First-principles data

1. SnCl₄ adsorbed on the clean anatase TiO₂(101) surface, non-dissociative adsorption, θ = 0.86 nm⁻²: ωB97M-V//r2SCAN+rVV10 (remark: not checked against measurements) energy of adsorption, negative when adsorption is favorable -1.54 eV
2. (1,5-cyclooctadiene)dimethylplatinum adsorbed on α-cristobalite SiO2(101) with 4.9 single silanols per nm², non-dissociative adsorption, θ = 0.61 nm⁻²: RPBE-D3//r2SCAN+rVV10 (remark: the same calculation in r2SCAN+rVV10 missed its lab check) energy of adsorption, negative when adsorption is favorable -0.86 eV
3. HBr adsorbate on hexagonal La₂O₃(0001) bearing 10.0 OH per nm² from hydroxylation, non-dissociative adsorption, θ = 0.83 nm⁻²: ωB97M-V//r2SCAN+rVV10 (remark: not checked against measurements; one of several forms of this termination; the surface is metastable, as it has a lower form; at best metastable, as a reacted form is lower in r2SCAN+rVV10) energy of adsorption, negative when adsorption is favorable -0.33 eV
4. Si₂H₆ on the Si(100)-(2×1):F surface, one F on every dimer atom, non-dissociative adsorption, θ = 0.85 nm⁻²: r2SCAN+rVV10 (remark: not checked against measurements; at best metastable, as a reacted form is lower in r2SCAN+rVV10) energy of adsorption, negative when adsorption is favorable -0.39 eV